Computed values

* MoW2S6 (Cm, monoclinic), biaxial ε∥ = +2.4%, (001) plane: rVV10 lowest Γ-point phonon frequency excluding acoustic modes (imaginary reported as negative) 104.8 1/cm
* Zn2Ag4Si2Se3S5 (P1, triclinic), uniaxial strain ∥ [100]: +4.5%: r2SCAN lowest Γ-point phonon frequency excluding acoustic modes (imaginary reported as negative) 34.16 1/cm, orientationally averaged electronic relative permittivity εr,∞ 6.219, mean long-wavelength refractive index 2.494
* In3CuP2Se2 (P-4m2, tetragonal): r2SCAN lowest Γ-point phonon frequency excluding acoustic modes (imaginary reported as negative) 47.52 1/cm
* Pt2MgSi2 (C2/m, monoclinic): MACE-MPA-0 (machine-learned potential) lowest Γ-point phonon frequency excluding acoustic modes (imaginary reported as negative) 83.28 1/cm
* GaMnInF6 (P312, trigonal), biaxial ε∥ = -3%, (0001) plane: HSE06 lowest Γ-point phonon frequency excluding acoustic modes (imaginary reported as negative) 48.27 1/cm
* SnSrTl2Te4 (I-42m, tetragonal): r2SCAN lowest Γ-point phonon frequency excluding acoustic modes (imaginary reported as negative) 22.43 1/cm
* Fe3MoSi2 (P4/mmm, tetragonal): MACE-MPA-0 (machine-learned potential) lowest Γ-point phonon frequency excluding acoustic modes (imaginary reported as negative) 97.70 1/cm
* Bi2Sc6PS3 (C2/m, monoclinic): r2SCAN lowest Γ-point phonon frequency excluding acoustic modes (imaginary reported as negative) 77.20 1/cm
* Pd3Mo (R-3m, rhombohedral), +4.5% [1-100]/[11-20] shear strain: SevenNet-l3i5 (machine-learned potential) lowest Γ-point phonon frequency excluding acoustic modes (imaginary reported as negative) 54.63 1/cm
* bixbyite Al2O3: PBEsol lowest Γ-point phonon frequency excluding acoustic modes (imaginary reported as negative) 242.0 1/cm
* monoclinic wolframite-type WCuO4 (P2/c, monoclinic): r2SCAN (remark: not the ground state) lowest Γ-point phonon frequency excluding acoustic modes (imaginary reported as negative) 98.42 1/cm
* W5Ta2 (R-3m, rhombohedral): PET-MAD-S 1.6 (machine-learned potential) lowest Γ-point phonon frequency excluding acoustic modes (imaginary reported as negative) 116.3 1/cm
* Rh3HfB (Pm-3m, cubic): r2SCAN lowest Γ-point phonon frequency excluding acoustic modes (imaginary reported as negative) 102.8 1/cm
* SnHgSe (Cmme, orthorhombic): LDA lowest Γ-point phonon frequency excluding acoustic modes (imaginary reported as negative) -29.22 1/cm
* Ag2CaSe2 (P-3m1, trigonal): r2SCAN lowest Γ-point phonon frequency excluding acoustic modes (imaginary reported as negative) 66.62 1/cm
* HfSb2 (P4/nmm, tetragonal): HSE06 lowest Γ-point phonon frequency excluding acoustic modes (imaginary reported as negative) 53.85 1/cm
* WHf3N4 (Cmmm, orthorhombic): MACE-MPA-0 (machine-learned potential) lowest Γ-point phonon frequency excluding acoustic modes (imaginary reported as negative) -58.90 1/cm
* SnGa2Mg4Ba (P4/mmm, tetragonal): HSE06 lowest Γ-point phonon frequency excluding acoustic modes (imaginary reported as negative) 81.14 1/cm
* SnGeSeTe (R3m): PET-OMAD-S (machine-learned potential) lowest Γ-point phonon frequency excluding acoustic modes (imaginary reported as negative) 60.48 1/cm
* InYSe2 (R3m, rhombohedral): PET-OMAD-S (machine-learned potential) lowest Γ-point phonon frequency excluding acoustic modes (imaginary reported as negative) 48.23 1/cm
* LaZnGa2Al4 (P4/mmm): PBEsol lowest Γ-point phonon frequency excluding acoustic modes (imaginary reported as negative) 66.89 1/cm, phonon-limited in-plane resistivity ρab at 300 K 14.79 uOhm cm, phonon resistivity ρph parallel to c at T = 300 K 35.56 uOhm cm, electron-phonon coupling strength λ 0.328, electronic mean free path at T = 300 K 10.59 nm
* Ag2Cu2TiTe4 (I-42m), -0.75% biaxial strain in the (001) plane: HSE06 lowest Γ-point phonon frequency excluding acoustic modes (imaginary reported as negative) 43.40 1/cm
* thortveitite-type Sc2Ge2O7, ε_biax = +3% in the (100) plane, all other strains zero: r2SCAN lowest Γ-point phonon frequency excluding acoustic modes (imaginary reported as negative) 63.78 1/cm, orientationally averaged electronic relative permittivity εr,∞ 3.604, mean long-wavelength refractive index 1.898; vs experimental value: unstrained Sc2Ge2O7 (C2/m): refractive index = 1.847
* SrCdOTe (P63mc): HSE06 lowest Γ-point phonon frequency excluding acoustic modes (imaginary reported as negative) 36.73 1/cm
* BaSrSn2S4 (P2/m), on the lattice of BaSrSn2Se4: r2SCAN lowest Γ-point phonon frequency excluding acoustic modes (imaginary reported as negative) -93.90 1/cm, orientationally averaged electronic relative permittivity εr,∞ 7.028, mean long-wavelength refractive index 2.651
* Ca2Cu2PAs (P-6m2), -0.8% uniaxial strain along [1-100]: PBEsol lowest Γ-point phonon frequency excluding acoustic modes (imaginary reported as negative) 91.29 1/cm
* PbTl2HgBr4 (C2/m, monoclinic), ε_biax = -2.25% in the (010) plane, all other strains zero: PBEsol lowest Γ-point phonon frequency excluding acoustic modes (imaginary reported as negative) 16.22 1/cm, orientationally averaged electronic relative permittivity εr,∞ 6.849, mean long-wavelength refractive index 2.617
* WCdCa2O6 (R3, rhombohedral): CHGNet 0.3.0+D3(BJ) (machine-learned potential) lowest Γ-point phonon frequency excluding acoustic modes (imaginary reported as negative) 105.6 1/cm
* AlGa2BP4 (P3m1, trigonal): PET-OMat-S (machine-learned potential) lowest Γ-point phonon frequency excluding acoustic modes (imaginary reported as negative) 68.39 1/cm
* VTl2F6 (Fm-3m, cubic): r2SCAN (remark: doubtful: the cells may be in different spin or electronic states, so their differences needn't come from the stated change) lowest Γ-point phonon frequency excluding acoustic modes (imaginary reported as negative) -793.3 1/cm
* tetragonal BiOBr (P4/nmm): PBEsol+U lowest Γ-point phonon frequency excluding acoustic modes (imaginary reported as negative) 66.76 1/cm
* ZrAl2N2 (R-3m, rhombohedral), at the lattice parameters of Sc2ZrN2: r²SCAN+D3(BJ) lowest Γ-point phonon frequency excluding acoustic modes (imaginary reported as negative) 112.9 1/cm